First-principles data

amorphous IGO (In:Ga = 56:44) by r²SCAN (remark: a learned potential made the glass) -> static dielectric constant 15.465
amorphous tantalum zirconium hafnium oxide (Zr/(Ta+Zr+Hf) = 0.33, Hf/(Ta+Zr+Hf) = 0.28) by r²SCAN (remark: a learned potential made the glass) -> static dielectric constant 20.117
amorphous SiN$_{0.695}$ (mass density 2.619 g cm⁻³) by r²SCAN (remark: a learned potential made the glass) -> static dielectric constant 11.658
amorphous SiAlBON (18.8 at.% Si, 10 at.% Al, 8.1 at.% B, 60 at.% O and 3.2 at.% N) by r²SCAN (remark: a learned potential made the glass) -> static dielectric constant 4.712
amorphous Ta50Ti26Hf24 oxide by r²SCAN (remark: a learned potential made the glass) -> static dielectric constant 21.970
amorphous Si84P16 oxide by r²SCAN (remark: a learned potential made the glass) -> static dielectric constant 3.938
amorphous Sn75In14W11 oxide by r²SCAN (remark: a learned potential made the glass) -> static dielectric constant 15.553
amorphous Zn46In38Hf16 oxide by r²SCAN (remark: a learned potential made the glass) -> static dielectric constant 15.986
amorphous Ge34Si31Se35 by r²SCAN (remark: a learned potential made the glass) -> static dielectric constant 14.566
amorphous hafnium zirconium scandium titanium oxide (Zr/(Hf+Zr+Sc+Ti) = 0.19, Sc/(Hf+Zr+Sc+Ti) = 0.16, Ti/(Hf+Zr+Sc+Ti) = 0.08) by r²SCAN (remark: a learned potential made the glass) -> static dielectric constant 20.735
amorphous SiBAlCaON (15 at.% Si, 10.8 at.% B, 10 at.% Al, 5.8 at.% Ca, 40.8 at.% O and 17.5 at.% N) by r²SCAN (remark: a learned potential made the glass) -> static dielectric constant 7.433
amorphous aluminum zinc silicon oxide (Zn/(Al+Zn+Si) = 0.37, Si/(Al+Zn+Si) = 0.23) by r²SCAN (remark: a learned potential made the glass) -> static dielectric constant 8.985
amorphous AlBON (22.6 at.% Al, 18.5 at.% B, 52.9 at.% O and 5.9 at.% N) by r²SCAN (remark: a learned potential made the glass) -> static dielectric constant 6.119
amorphous SiAlYON (24.7 at.% Si, 8 at.% Al, 5.3 at.% Y, 47.8 at.% O and 14.3 at.% N) by r²SCAN (remark: a learned potential made the glass) -> static dielectric constant 8.203
amorphous tin zinc silicon gallium oxide (Zn/(Sn+Zn+Si+Ga) = 0.19, Si/(Sn+Zn+Si+Ga) = 0.1, Ga/(Sn+Zn+Si+Ga) = 0.08) by r²SCAN (remark: a learned potential made the glass) -> static dielectric constant 13.326
amorphous SiBON (30 at.% Si, 10 at.% B, 30 at.% O and 30 at.% N) by r²SCAN (remark: a learned potential made the glass) -> static dielectric constant 5.676
amorphous B46Na20Si20Ge14 oxide by r²SCAN (remark: a learned potential made the glass) -> static dielectric constant 5.217
amorphous Ta65Bi13Si9Te13 oxide by r²SCAN (remark: a learned potential made the glass) -> static dielectric constant 18.757
amorphous Hf57Al26Ti17 oxide by r²SCAN (remark: a learned potential made the glass) -> static dielectric constant 18.789
amorphous Si52Li35Al13 oxide by r²SCAN (remark: a learned potential made the glass) -> static dielectric constant 5.833
amorphous Si79Zr16Al5 oxynitride with 46% N by r²SCAN (remark: a learned potential made the glass) -> static dielectric constant 8.114
amorphous Si$_{0.556}$C$_{0.122}$N$_{0.322}$:H (10 at.% H, mass density 2.714 g cm⁻³) by r²SCAN (remark: a learned potential made the glass) -> static dielectric constant 11.280
amorphous aluminum titanium oxide (Ti/(Al+Ti) = 0.49) by r²SCAN (remark: a learned potential made the glass) -> static dielectric constant 16.867
amorphous Si-C-H-O (26 at.% C, 24 at.% H and 6 at.% O, balance Si, mass density 2.116 g cm⁻³) by r²SCAN (remark: a learned potential made the glass) -> static dielectric constant 8.251